compound	system	functional	remark	ΔBE(Ga 2p) relative to the Ga mean in the defect-free film [eV]
amorphous InGaZnO4	Ga atom (neighbours O at 1.88, 1.90, 1.96 and 2.00 Å; H at 1.68 Å; nearest metal In at 2.95 Å; 1.68 Å from the defect) at an O vacancy holding two H (charge +2; as one H on metal and a hydroxyl; the missing O was bonded to 2 In, 1 Ga and 1 Zn; nearest metals Ga at 2.0 Å, In at 2.2 Å, Zn at 2.5 Å, In at 2.5 Å and Zn at 3.2 Å)	r2SCAN ΔSCF	not checked against measurements; a learned potential made the glass; without the cell's charged background, about 0.2 eV higher per unit of positive charge	0.10